| crystal | symmetry | case | functional | remark | result |
|---|---|---|---|---|---|
| cubic Sc2O3 | Ia-3 | interstitial H, net spin 0 μB at charge +1 and 1 μB at charge 0 | r²SCAN | one charge is never the lowest (negative U); one vibration describes it poorly; from an extrapolated curve; such barriers missed their lab check, and real ones can be far lower | height of the crossing point above the initial-state minimum in the configuration coordinate diagram, electron capture at q = +1 1.10 eV; nonradiative electron capture barrier in the Marcus approximation, charge state +1 before capture 0.94 eV; Marcus barrier height for hole trapping at the defect with charge 0 0.02 eV |
| HfZrO4 | Pc | Sc on Hf's site next to a vacancy of O, on the O site with 2 Hf + 2 Zr neighbours at a mean 2.19 Å, net spin 1 μB at charge 0 and 0 μB at charge -1, in a metastable form at charge 0 | HSE06 | such barriers missed their lab check, and real ones can be far lower | height of the crossing point above the initial-state minimum in the configuration coordinate diagram, electron capture at q = 0 0.13 eV; nonradiative electron capture barrier in the Marcus approximation, charge state 0 before capture 0.10 eV |
| rutile (titania) | - | Cu(Ti), spin-polarized, total moment 2 μB at charge state -1 and 1 μB at charge state -2 | DD-r2SCAN | depends on the cell's size; the host also self-traps holes; such barriers missed their lab check, and real ones can be far lower | hole capture barrier E_b (classical, CCD, initial charge state q = -2) 0.04 eV; Marcus barrier height for hole trapping at the defect with charge -2 0.03 eV |
| wurtzite GaN | P63mc | Fe on Ga's site next to Ge on Ga's site, net spin 5 μB at charge +1 and 4 μB at charge 0 | HISS | such barriers missed their lab check, and real ones can be far lower | height of the crossing point above the initial-state minimum in the configuration coordinate diagram, electron capture at q = +1 0.69 eV; nonradiative electron capture barrier in the Marcus approximation, charge state +1 before capture 0.59 eV; hole capture barrier E_b (classical, CCD, initial charge state q = 0) 1.05 eV; Marcus barrier height for hole trapping at the defect with charge 0 1.06 eV |
| rutile stannic oxide | - | Ca(Sn), spin-polarized, total moment 3 μB at charge state +1 and 2 μB at charge state 0 | HISS | the spin is unsure; from an extrapolated curve; such barriers missed their lab check, and real ones can be far lower | height of the crossing point above the initial-state minimum in the configuration coordinate diagram, electron capture at q = +1 0.53 eV |
| α-aluminum oxide | R-3c | C(O)-H(i) complex, M_tot = 0 μ_B at q = +3, M_tot = 1 μ_B at q = +2, metastable state at q = +2 | HSE06 | it has rearranged away from the named sites; one charge is never the lowest (negative U); the carrier changes its orbital on the way; one vibration describes it poorly; from an extrapolated curve; such barriers missed their lab check, and real ones can be far lower | height of the crossing point above the initial-state minimum in the configuration coordinate diagram, electron capture at q = +3 0.10 eV |
| 4H-silicon carbide | P63mc | Mg(Si)-P(C) complex, on the quasi-cubic site of C and the quasi-cubic site of Si, net spin 2 μB at charge +1 and 1 μB at charge 0 | HSE06 | the spin is unsure; from an extrapolated curve; such barriers missed their lab check, and real ones can be far lower | hole capture barrier E_b (classical, CCD, initial charge state q = 0) 0.01 eV |
| cubic Y2O3 | Ia-3 | Al on Y's site, on the Y site with 6 O neighbours at a mean 2.28 Å, net spin 0 μB at charge 0 and 1 μB at charge -1 | HISS | such barriers missed their lab check, and real ones can be far lower | height of the crossing point above the initial-state minimum in the configuration coordinate diagram, electron capture at q = 0 0.15 eV |
| diamond cubic Si | Fd-3m | Al on Si's site next to interstitial C, net spin 0 μB at charge +1 and 1 μB at charge 0, in a metastable form at charge 0 | HSE06 | it has rearranged away from the named sites; the same atoms are lower as another defect; from an extrapolated curve; such barriers missed their lab check, and real ones can be far lower | height of the crossing point above the initial-state minimum in the configuration coordinate diagram, electron capture at q = +1 1.19 eV |
| rock salt magnesia | - | Nb(Mg), spin-polarized, total moment 2 μB at charge state +1 and 3 μB at charge state 0 | HSE06 | the carrier changes its orbital on the way; from an extrapolated curve; such barriers missed their lab check, and real ones can be far lower | hole capture barrier E_b (classical, CCD, initial charge state q = 0) 2.33 eV |
| zinc blende gallium(III) arsenide | F-43m | Ti(i), spin-polarized, total moment 2 μB at charge state +2 and 3 μB at charge state +1 | r²SCAN | from an extrapolated curve; such barriers missed their lab check, and real ones can be far lower | hole capture barrier E_b (classical, CCD, initial charge state q = +1) 0.10 eV |
| beta-gallium(III) oxide | - | S(O)-H(i) complex, O site with 3 Ga ligands, mean bond length 1.91 Å, net spin moment 1 μB when the charge is +2 and 0 μB when it is +1 | DD-r2SCAN | one charge is never the lowest (negative U); the pair isn't bound at some charges; the host also self-traps holes; such barriers missed their lab check, and real ones can be far lower | hole capture barrier E_b (classical, CCD, initial charge state q = +1) 0.05 eV; Marcus barrier height for hole trapping at the defect with charge +1 0.03 eV |
| bixbyite indium(III) oxide | - | N(O), spin-polarized, total moment 0 μB at charge state +1 and 1 μB at charge state 0 | HSE06 | one charge is never the lowest (negative U); a lower electronic state was found; one vibration describes it poorly; such barriers missed their lab check, and real ones can be far lower | height of the crossing point above the initial-state minimum in the configuration coordinate diagram, electron capture at q = +1 0.64 eV |
| wurtzite zinc(II) oxide | P63mc | Sb(Zn), M_tot = 0 μ_B at q = +3, M_tot = 1 μ_B at q = +2, metastable state at q = +2 | r²SCAN | one charge is never the lowest (negative U); such barriers missed their lab check, and real ones can be far lower | hole capture barrier E_b (classical, CCD, initial charge state q = +2) 0.00 eV |
| zinc blende gallium(III) phosphide | F-43m | Ti(Ga), spin-polarized, total moment 1 μB at charge state 0 and 2 μB at charge state -1 | DD-r2SCAN | such barriers missed their lab check, and real ones can be far lower | height of the crossing point above the initial-state minimum in the configuration coordinate diagram, electron capture at q = 0 1.52 eV; nonradiative electron capture barrier in the Marcus approximation, charge state 0 before capture 1.39 eV |
| monoclinic ZrO2 | P21/c | Tc on Zr's site, net spin 0 μB at charge +3 and 1 μB at charge +2 | DD-r2SCAN | the host also self-traps holes; such barriers missed their lab check, and real ones can be far lower | hole capture barrier E_b (classical, CCD, initial charge state q = +2) 0.00 eV; Marcus barrier height for hole trapping at the defect with charge +2 0.00 eV |
| wurtzite aluminum nitride | P63mc | Sc(Al)-H(i) complex, spin-polarized, total moment 1 μB at charge state 0 and 0 μB at charge state -1 | r²SCAN | one charge is never the lowest (negative U); such barriers missed their lab check, and real ones can be far lower | height of the crossing point above the initial-state minimum in the configuration coordinate diagram, electron capture at q = 0 0.88 eV; nonradiative electron capture barrier in the Marcus approximation, charge state 0 before capture 1.29 eV; hole capture barrier E_b (classical, CCD, initial charge state q = -1) 0.23 eV; Marcus barrier height for hole trapping at the defect with charge -1 0.07 eV |
| rhombohedral LAO | R-3c | Ca(La), spin-polarized, total moment 2 μB at charge state +1 and 1 μB at charge state 0 | HISS | from an extrapolated curve; such barriers missed their lab check, and real ones can be far lower | hole capture barrier E_b (classical, CCD, initial charge state q = 0) 0.11 eV; Marcus barrier height for hole trapping at the defect with charge 0 0.13 eV |
| zinc-blende AlAs | F-43m | vacancy of Al, net spin 1 μB at charge -2 and 0 μB at charge -3 | r²SCAN | the carrier changes its orbital on the way; such barriers missed their lab check, and real ones can be far lower | height of the crossing point above the initial-state minimum in the configuration coordinate diagram, electron capture at q = -2 0.08 eV |
| cubic boron arsenide | - | v(As), spin-polarized, total moment 0 μB at charge state +1 and 1 μB at charge state 0 | r²SCAN | the same atoms are lower as another defect; such barriers missed their lab check, and real ones can be far lower | hole capture barrier E_b (classical, CCD, initial charge state q = 0) 0.74 eV; Marcus barrier height for hole trapping at the defect with charge 0 0.83 eV |
| cubic zinc(II) selenide | - | Se(Zn), spin-polarized, total moment 1 μB at charge state +1 and 0 μB at charge state 0 | r²SCAN | from an extrapolated curve; such barriers missed their lab check, and real ones can be far lower | height of the crossing point above the initial-state minimum in the configuration coordinate diagram, electron capture at q = +1 0.41 eV |
| monoclinic IGZO | P2/m | W(In)-O(i) complex, ordered cation arrangement, at the In site with 6 O nearest neighbours, mean distance 2.19 Å, net magnetization 0 μB in charge state +3 and 1 μB in charge state +2, metastable structure in charge state +2 | HSE06 | one charge is never the lowest (negative U); such barriers missed their lab check, and real ones can be far lower | height of the crossing point above the initial-state minimum in the configuration coordinate diagram, electron capture at q = +3 0.01 eV; nonradiative electron capture barrier in the Marcus approximation, charge state +3 before capture 0.00 eV; hole capture barrier E_b (classical, CCD, initial charge state q = +2) 0.56 eV; Marcus barrier height for hole trapping at the defect with charge +2 0.37 eV |
| diamond-cubic germanium | Fd-3m | As(Ge)-P(Ge) complex, spin-polarized, total moment 0 μB at charge state +2 and 1 μB at charge state +1 | HSE06 | the pair isn't bound at some charges; such barriers missed their lab check, and real ones can be far lower | hole capture barrier E_b (classical, CCD, initial charge state q = +1) 0.01 eV |
| diamond (carbon) | - | Hf(C), spin-polarized, total moment 0 μB at charge state 0 and 1 μB at charge state -1 | r²SCAN | one charge would lose its carrier to a band; such barriers missed their lab check, and real ones can be far lower | height of the crossing point above the initial-state minimum in the configuration coordinate diagram, electron capture at q = 0 0.10 eV |